Task: estimate the r2SCAN+rVV10 result for the reaction In(CH3)3(g) → In(CH3)2* + CH3* (dissociative adsorption) at the two atoms of one dimer (bare Si and bare Si) on otherwise Cl-covered Si(001)-2×1 (2.36 nm² cell) (remark: this method missed its lab check on barriers; no saddle was found).
Answer: activation barrier (from the start of the path) 0.00 eV

Task: estimate the PBEsol on r2SCAN+rVV10 geometries result for a tetragonal PbTiO3(001) film (space group P4mm) between two short-circuited VO2-terminated SrVO3(001) electrodes (17 cation planes thick, ending in PbO, cubic perovskite SrVO3 strained to fit the film, abrupt single-domain model) (remark: not checked against measurements; carriers spilled into the film in r2SCAN+rVV10, so barriers and fields reflect a pinned band edge, not the interface).
Answer: out-of-plane internal field E_int in the film (positive if parallel to the polarization) -3.0 MV/cm

Task: estimate the optB88-vdW//rev-vdW-DF2 result for Ru(CH2CHCHCH2)(PhEt) adsorbed on Ru(10-11) (PhEt: ethylbenzene) (remark: the same calculation in rev-vdW-DF2 missed its lab check on binding energies).
Answer: harmonic free energy of adsorption at 10 Pa and 200 °C -3.54 eV, harmonic free energy of adsorption at 10 Pa and 300 °C -3.24 eV and harmonic free energy of adsorption at 10 Pa and 400 °C -2.95 eV

Task: estimate the harmonic transition-state theory on optB88-vdW//rev-vdW-DF2 result for the fragmentation of cyclo[CH(SiH3)CHCHCHCH] into Cp and SiH3 (all species adsorbed) on the (210) plane of TiSi (Si termination, axes ordered b < c < a) (remark: the same calculation in rev-vdW-DF2 missed its lab check on barriers).
Answer: log₁₀ of the forward rate constant kf (s⁻¹) at 200 °C 9.5, log₁₀ of the forward rate constant kf (s⁻¹) at 300 °C 10.2, log₁₀ of the forward rate constant kf (s⁻¹) at 400 °C 10.7, log10(k_rev/s⁻¹) at 300 °C, per site at unit coverages 4.8 and log10 of the reactive sticking coefficient at 300 °C 0.0

Q: What does RPBE on rev-vdW-DF2 geometries give for one lithium atom on free-standing monolayer 1H-TaS2 with one tantalum vacancy (remark: not checked against measurements)?
A: The out-of-plane migration barrier through the layer, starting at the deepest site is 0.70 eV.

Q: What does RPBE//rev-vdW-DF2 give for the dissociation of adsorbed SiH(CH3)3 into adsorbed Si(CH3)3 and H on Cu(111) (remark: the reactant is unbound in this method, so this means little)?
A: The Ea from the adsorbed reactant is 0.52 eV.

Q: What does PBEsol on r2SCAN geometries give for the (0001) intrinsic stacking fault with ...ABABCBCB... stacking in gallium mononitride [P63mc, #186] (under 2% tensile biaxial strain in the plane)?
A: The electron potential-energy step across the fault, towards the cation face is -0.117 eV.

Q: What does r2SCAN+rVV10 give for layered hexagonal GaN doped with 29.2 cat% Sc, held flat (stress-free, one quasi-random Ga34Sc14N48 cell)?
A: The average volume per cation is 23.23 Å^3 and the axial ratio c/a is 1.326.

Task: estimate the r2SCAN + Kubo-Greenwood on PBEsol geometries result for randomly distributed substitutional Cl on N sites in dimolybdenum nitride [I41/amd, #141] (6.2 per 100 lattice sites, or 19% of the N sites, atoms at rest, averaged over directions) (remark: not checked against measurements; the perfect host distorts too; even the perfect host changes shape in PBEsol, so it may not keep this structure; a cell changed shape, which a film might not allow; not fully relaxed).
Answer: ρ0 121 micro-ohm cm and ratio of residual resistivity ρ0 to defect content 19 μΩ cm per % of sites

Task: estimate the HSE06+rVV10 on r2SCAN+rVV10 geometries result for single Zn atom on freestanding monolayer 1H-MoSe2 with one Mo and three adjacent Se atoms removed from the upper face (remark: not checked against measurements; leaving the opening costs more).
Answer: penetration barrier from above, relative to the landing site 0.20 eV and bottom-to-top penetration barrier (Eb) from the as-landed adsorbed state 0.01 eV

Task: estimate the transition-state theory on rev-vdW-DF2//r2SCAN+rVV10 result for the reaction Mo(cht)(CO)3 → Mo(cht)(CO)3* (between the inhibitors; Mo(cht)(CO)3 = tricarbonyl(cycloheptatriene)molybdenum) at a full inhibitor layer of ethanol (bound by EtOH → C2H5O* + ½ H2; 5.9 per nm²), less one molecule per cell, on clean (110) facet of Mo (1.54 nm² cell, gas at 10 Pa) (remark: not checked against measurements; from a constrained structure, not a true saddle; the inhibitors move aside, over an unknown barrier; the reference layer relaxed to a lower form; the top may be a constrained point on the way into the layer; with estimated vibrations).
Answer: log10 of the net rate per site in s⁻¹ at 150 °C, ignoring competing reactions -13.7, log10 of the net rate per site in s⁻¹ at 250 °C, ignoring competing reactions -11.9 and log10 of the net rate per site in s⁻¹ at 350 °C, ignoring competing reactions -10.6

Q: What does r2SCAN + Landauer transport give for the fcc Cu(111) / δ-Ni2Si(010) junction (listed from the bottom up, matched at 20:3 surface cells, strained by up to 2.3%, each crystal's close-packed rows turned from the last one's by 1°) (remark: this method missed its lab check on sharp joins of pure metals; an idealized interface; may not be converged)?
A: The specific resistance (resistance × area) is 0.943 fΩ m², the mean electron reflectance for upward incidence from the lower Cu is 60.0 %, the mean backscattering probability for electrons from the upper Ni2Si is 24.5 % and the area-normalised Landauer conductance, G/A is 0.4478 ×10¹⁵ S/m².

Q: What does r2SCAN+SOC give for MnP-type PdGe [Pnma] (r2SCAN structure, axes b < a < c)?
A: The resistivity–mean free path product for transport along a, constant-λ approximation is 13.2 ×10⁻¹⁶ Ω m², the resistivity–mean free path product for transport along b, constant-λ approximation is 14.8 ×10⁻¹⁶ Ω m², the c-axis ρ₀λ figure of merit in the constant-mean-free-path approximation is 19.3 ×10⁻¹⁶ Ω m² and the product of bulk resistivity and electron mean free path ρ0λ (constant λ, conductivity averaged over directions) is 15.3 ×10⁻¹⁶ Ω m².

Task: estimate the r2SCAN+SOC + Boltzmann transport with a constant mean free path result for half-Heusler MgCuBi [F-43m] (r2SCAN structure) (remark: the same calculation in r2SCAN missed its lab check).
Answer: 295 K ordinary Hall coeff. (low field, − for electrons, + for holes) -6.88 ×10⁻¹⁰ m³/C

Q: What does CCSD(T)//ωB97X-D3(BJ) give for gaseous SnMe (name: methyltin) (remark: not checked against measurements)?
A: The ionization energy without geometry relaxation is 6.79 eV, the adiabatic ionization energy (AIE) is 6.78 eV, the vertical electron affinity (VEA) is 0.88 eV, the adiabatic electron affinity (EA_a) is 0.92 eV and the VDE of the anion is 0.95 eV.

Task: estimate the r2SCAN-D4//ωB97X-D3(BJ) result for the electron-attachment-induced fragmentation of vapor-phase SiHF2I into SiHF2⁻ and neutral I (remark: not checked against measurements).
Answer: thermochemical onset at 0 K 1.76 eV

Q: What does scalar-relativistic r2SCAN give for an isolated neutral Fe–Sn atom pair (lowest electronic state found)?
A: The highest occupied molecular orbital (HOMO) energy at r = 0.3 Å is -6.47 eV, the highest occupied molecular orbital (HOMO) energy at r = 0.35 Å is -1.73 eV, the highest occupied molecular orbital (HOMO) energy at r = 0.4 Å is -6.22 eV, the highest occupied molecular orbital (HOMO) energy at r = 0.45 Å is -5.74 eV, the highest occupied molecular orbital (HOMO) energy at r = 0.5 Å is -4.67 eV and the highest occupied molecular orbital (HOMO) energy at r = 0.6 Å is -4.67 eV.

Q: What does ωB97M-V/SMD//B3LYP-D4 with no outer waters give for the aqueous conversion of [Mn(C3H4N2)(OH)(H2O)4]⁺ (octahedral, sextet, ligand bound by 1 ring N, protonated at ring N) to [Mn(C3H4N2)(OH)(H2O)3]⁺ (trigonal bipyramidal, sextet, ligand bound by 1 ring N, protonated at ring N) (balanced by liquid water; ligand, in any protonation state: pyrazole) (remark: not checked against measurements)?
A: The standard Gibbs energy change at 25 °C is 5.5 kJ mol⁻¹.

Q: What does PBE0-D3(BJ)//ωB97X-D3(BJ) give for the gas-phase dissociative ionization e⁻ + Sn(O)Me2 → Sn(O)Me + CH3⁺ + 2 e⁻ (remark: not checked against measurements)?
A: The thermochemical onset at 0 K is 12.19 eV.

Task: estimate the RPA result for Ru(0001) under a methylated silica monolayer that faces it with 2 methyl groups and 2 hydroxyl groups per Si8O12 cell (a model of a low-k dielectric) (remark: not checked against measurements; an idealized interface; sensitive to the k-points).
Answer: interfacial work of adhesion 0.168 J m⁻²

Q: What does HSE06 give for a substitutional C impurity at the O site next to an interstitial F atom in monoclinic hafnium(IV) oxide (charge 0, spin 1/2, on the O site with 3 Hf at a mean 2.08 Å, about C1 symmetry, nucleus: O with 3 Hf at 2.02 to 2.11 Å, 2.69 Å from the atom with the most spin) (remark: a lower, rearranged state exists)?
A: The isotropic ¹⁷O hyperfine constant A_iso is -8.80 MHz, the b(¹⁷O) in A∥ = a + 2b is -2.79 MHz, the oxygen-17 quadrupole coupling constant (QCC) is 1.37 MHz, the quadrupolar asymmetry parameter ηQ is 0.59, the Voronoi atomic spin population ρ is 0.017 electrons and the site-projected net spin of s character (PAW sphere) is 0.001 electrons.

Q: What does harmonic transition-state theory on r2SCAN+rVV10//rev-vdW-DF2 give for the reaction Al(N(CH3)2)2* + CuI* → Al(N(CH3)2)2I* + Cu* on Al-terminated θ-CuAl2(001) (remark: the same calculation in rev-vdW-DF2 missed its lab check on barriers; the surface itself rearranges)?
A: The log10(k_rev/s⁻¹) at 300 °C, per site at unit coverages is 4.7.

Q: What does r2SCAN+rVV10 give for the band of the O-H stretch of OH bonded to Ge (4 modes per cell) at the reacting site before the step O-H* + SiMe3(NMe2) → O-SiMe3* + HNMe2 on Ge(100)-(2×1), with one OH and one H on each dimer, and every OH on the same side of the row (1.3 nm² cell) (remark: not checked against measurements; this method's intensities are noisy on Si and Ge, and weak ones by twofold or more)?
A: The IR band intensity per simulation cell (electric field along the surface normal) is 71 km/mol.

Q: What does r2SCAN give for an In atom (bonded to 6 O at 2.09 to 2.29 Å) in amorphous multicomponent oxide with In, Ga and Zn cations in a mole ratio of 3:1:2 (defect-free, quenched sample 1) (remark: such values missed their lab check, which had only other elements; a learned potential made the glass)?
A: The C_Q (e²qQ/h) of ¹¹⁵In is -151 MHz and the ηQ is 0.44.